DFT results

Crystal  Symmetry  Functional  Result
YCu₃Rh₄O₁₂  Im3̄  DFT-r2SCAN  r2SCAN band gap before spin-orbit correction 0.06 eV
CaTeO₃  Pca2₁  r2SCAN+rVV10  band gap pressure coefficient 12.5 meV/GPa; calculated volumetric deformation potential of the energy gap -0.35 eV; calculated volume deformation potential of the minimum direct band gap -0.35 eV; incompressibility K 27.8 GPa
Ca₂Au₃Al₄Si  P4̄m2  DFT-r2SCAN  mass per unit volume 6.79 g/cm3
Fr₄HgAs₂  R3̄m  DFT-HSE06  calculated electronic band gap 0.82 eV
C₁₄H₁₃CuN₅O₂  P1̄  r2SCAN+rVV10 shifted to the HSE06 gap  n(0) 1.86; high-frequency dielectric constant ε_∞ 3.45; real refractive index (589 nm) 1.93; long-wavelength birefringence 0.390; birefringence at 589 nm 0.447; Abbe's number 15
Li₅IrO₄  C2/m  DFT-r2SCAN  volume per atom 10.0 A^3/atom
EuTa₂O₆  P4/mmm  DFT-r2SCAN  incompressibility 219 GPa
V₆O₇F₅  C2  r2SCAN+U  occupation n_3d per V atom 3.0; V 3d-band center vs. E_F (occupied states) -2.78 eV; occupation n_2p per O atom 5.0; O 2p-band center vs. E_F (occupied states) -4.32 eV; occupation n_2p per F atom 5.6; F 2p-band center vs. E_F (occupied states) -6.73 eV